PBEsol gives a neutral Pd vacancy defect (Vac_Pd) in PdCa2H4 (I4/mmm) (relative to the pure elements, supercell of 35 atoms) a formation enthalpy of 1.72 eV.
PBEsol predicts that a neutral Ti vacancy defect (Vac_Ti) (11-fold site) in BiTi3 (C2) (32-atom cell, Ti-rich growth conditions) has a formation enthalpy of 1.78 eV.